We ran HSE06 on the H_{i}-Mg_{Ga} complex in 3C-GaP (charge -1, spin 1/2, about Cs symmetry, nucleus: Ga with 4 P at 2.35 to 2.36 Å, 3.87 Å from the atom with the most spin) (remark: this charge is never the stable one) and found that its net spin within the atom's Voronoi cell is 0.025 electrons, its site-projected net spin of s character (PAW sphere) is 0.008 electrons, its spin-up minus spin-down p occupation in the atom's PAW sphere is 0.010 electrons and its d-orbital spin population in the atom's PAW sphere is 0.004 electrons.
When the Si_{Hf}-La_{Zr} complex in ZrHfO4 (space group Pc) (polar orthorhombic phase, Hf and Zr in alternate (001) planes, charge 0, spin 1/2, about C1 symmetry, nucleus: Hf with 7 O at 2.09 to 2.32 Å, 3.44 Å from the atom with the most spin) is calculated with PBEsol on HSE06 geometries (remark: a lower, rearranged state exists), the net spin within the atom's Voronoi cell is -0.001 electrons.
When a vanadium interstitial defect complexed with a substitutional Au atom in diamond cubic Si (space group Fd-3m) (charge +2, spin 1, about C2v symmetry, nucleus: Si with 4 Si at 2.35 to 2.41 Å and 1 V at 2.75 Å, 2.75 Å from the atom with the most spin) is calculated with r2SCAN on HSE06 geometries, the net spin within the atom's Voronoi cell is 0.074 electrons.
When the V_{O}-Ba_{Hf} complex in monoclinic HfO2 (space group P2_1/c) (charge +1, spin 1/2, on the O site with 3 Hf at a mean 2.08 Å, about C1 symmetry, nucleus: Hf with 7 O at 2.06 to 2.25 Å, 3.39 Å from the atom with the most spin) is calculated with HSE06 (remark: this charge is never the stable one), the net spin within the atom's Voronoi cell is -0.002 electrons and the d-orbital spin population in the atom's PAW sphere is -0.002 electrons.
When a H interstitial defect complexed with a substitutional vanadium impurity at the Si site in 4H-SiC (space group P6_3mc) (4H polytype, charge -1, spin 1/2, on the hexagonal site of Si, about Cs symmetry, nucleus: Si with 4 C at 1.87 to 1.92 Å and 1 H at 1.92 Å, 2.98 Å from the atom with the most spin, mean of 2 alike) is calculated with r2SCAN on HSE06 geometries, the net spin within the atom's Voronoi cell is 0.009 electrons.
We ran HSE06 on the point defect Co_{Sn} in rutile SnO2 (charge -1, spin 2, about D2h symmetry, nucleus: Co with 6 O at 2.01 to 2.04 Å, part of the defect and with the most spin) and found that its net spin within the atom's Voronoi cell is 3.249 electrons, its spin-up minus spin-down p occupation in the atom's PAW sphere is 0.003 electrons and its d-orbital spin population in the atom's PAW sphere is 3.219 electrons.
When the Sc_{Zr}-Cl_{O} complex in monoclinic ZrO2 (charge -1, spin 1/2, on the O site with 3 Zr at a mean 2.09 Å, about C1 symmetry, nucleus: Zr with 7 O at 2.05 to 2.30 Å, 3.29 Å from the atom with the most spin) is calculated with DD-PBE0 on HSE06 geometries, the net spin within the atom's Voronoi cell is 0.027 electrons.
When the point defect Ga_{P} in zinc-blende InP (space group F-43m) (charge -1, spin 1/2, about C1 symmetry, nucleus: In with 3 P at 2.55 to 2.58 Å and 1 Ga at 2.68 Å, 2.68 Å from the atom with the most spin) is calculated with HSE06, the net spin within the atom's Voronoi cell is 0.214 electrons, the site-projected net spin of s character (PAW sphere) is 0.045 electrons, the spin-up minus spin-down p occupation in the atom's PAW sphere is 0.180 electrons and the d-orbital spin population in the atom's PAW sphere is 0.015 electrons.
We ran HSE06 on Cu on Ge's site in diamond-cubic Ge (space group Fd-3m) (at the measured lattice, charge -2, spin 1/2, about Cs symmetry, nucleus: Cu with 4 Ge at 2.30 to 2.35 Å, part of the defect, 2.35 Å from the atom with the most spin) (remark: probably depends on the cell's size; sensitive to the k-mesh) and found that its net spin within the atom's Voronoi cell is 0.166 electrons, its site-projected net spin of s character (PAW sphere) is -0.001 electrons, its spin-up minus spin-down p occupation in the atom's PAW sphere is 0.024 electrons and its d-orbital spin population in the atom's PAW sphere is 0.074 electrons.
We ran PBEsol on HSE06 geometries on the point defect Ti_{Y} in cubic Y2O3 (space group Ia-3) (charge 0, spin 1/2, on the Y site with 6 O at a mean 2.28 Å, about S6 symmetry, nucleus: Y with 6 O at 2.25 to 2.32 Å, 3.46 Å from the atom with the most spin, mean of 6 alike) and found that its net spin within the atom's Voronoi cell is 0.002 electrons.
When vanadium (V, which isn't a vacancy) on Ti's site in rutile TiO2 (space group P42/mnm) (charge 0, spin 1/2, about C2v symmetry, nucleus: Ti with 6 O at 1.94 to 1.98 Å, 3.58 Å from the atom with the most spin, mean of 4 alike) is calculated with HSE06 (remark: its structure isn't quite that of the measured centre), the net spin within the atom's Voronoi cell is 0.006 electrons, the site-projected net spin of s character (PAW sphere) is 0.001 electrons, the spin-up minus spin-down p occupation in the atom's PAW sphere is 0.001 electrons and the d-orbital spin population in the atom's PAW sphere is 0.006 electrons.
When the V_{La}-F_{O} complex in hexagonal La2O3 (charge -3, spin 1/2, on the O site with 4 La at a mean 2.39 Å, about Cs symmetry, nucleus: La with 7 O at 2.32 to 2.72 Å, 6.75 Å from the atom with the most spin) is calculated with DD-PBE0 on HSE06 geometries, the net spin within the atom's Voronoi cell is 0.005 electrons.
When Tc on Si's site in zinc-blende SiGe (space group F-43m) (an ordered alloy, charge 0, spin 1/2, about D2d symmetry, nucleus: Si with 4 Ge at 2.40 Å, 7.84 Å from the atom with the most spin, mean of 4 alike) is calculated with DD-PBE0 on HSE06 geometries, the net spin within the atom's Voronoi cell is 0.002 electrons.
We ran HSE06 on the Ti_{Al}-C_{N} complex in wurtzite AlN (charge +1, spin 1/2, about C3v symmetry, nucleus: Al with 4 N at 1.89 to 1.90 Å, 4.32 Å from the atom with the most spin, mean of 6 alike) and found that its net spin within the atom's Voronoi cell is 0.002 electrons, its spin-up minus spin-down p occupation in the atom's PAW sphere is 0.001 electrons and its d-orbital spin population in the atom's PAW sphere is 0.001 electrons.
When Y on Al's site next to Y on Al's site in alpha-Al2O3 (space group R-3c) (charge -1, spin 1/2, about C1 symmetry, nucleus: Y with 7 O at 2.08 to 3.05 Å, part of the defect and with the most spin) is calculated with HSE06, the net spin within the atom's Voronoi cell is 0.294 electrons, the site-projected net spin of s character (PAW sphere) is 0.021 electrons, the spin-up minus spin-down p occupation in the atom's PAW sphere is 0.060 electrons, the d-orbital spin population in the atom's PAW sphere is 0.250 electrons and the atomic f spin population ρf (PAW sphere) is 0.006 electrons.
We ran r2SCAN on HSE06 geometries on C on N's site next to N on O's site in Si2N2O (space group Cmc21) (charge +1, spin 1/2, about C1 symmetry, nucleus: Si with 1 O at 1.62 Å and 3 N at 1.72 to 1.76 Å, 5.57 Å from the atom with the most spin) and found that its net spin within the atom's Voronoi cell is 0.004 electrons.